r2SCAN+rVV10 predicts that a vacuum-separated ZrO2 (100) slab containing 8 cation planes and constructed from the tetragonal structure (space group P42/nmc) (indexed on a 3.6 × 3.6 × 5.2 Å cell, at -1.5% biaxial strain, bare) (remark: not checked against measurements; the film left that phase as it relaxed, and what it became depends on the search) has an interlayer spacing between cation layers 1 and 2 (numbered from the surface, averaged over both faces) of 1.228 Å, an interlayer spacing between cation layers 2 and 3 (numbered from the surface, averaged over both faces) of 2.452 Å, an interlayer spacing between cation layers 3 and 4 (numbered from the surface, averaged over both faces) of 1.400 Å and an interlayer spacing between cation layers 4 and 5 (numbered from the surface, averaged over both faces) of 2.316 Å.

r2SCAN+rVV10 gives an m-HfO2 (-111) slab in vacuum (P21/c, 5 cation layers) (at +1.5% biaxial strain, bare) (remark: not checked against measurements) an interlayer spacing between cation layers 1 and 2 (numbered from the surface, averaged over both faces) of 3.118 Å and an interlayer spacing between cation layers 2 and 3 (numbered from the surface, averaged over both faces) of 3.107 Å.

r2SCAN+rVV10 gives a vacuum-separated Hf0.5Zr0.5O2 (101) slab containing 2 cation planes and constructed from the tetragonal structure (space group P42/nmc) (indexed on a 3.6 × 3.6 × 5.2 Å cell, Hf and Zr in alternate planes, bare) (remark: not checked against measurements) an interplanar spacing of cation planes 1 and 2, indexed from the surface with the higher vacuum energy level of 2.831 Å.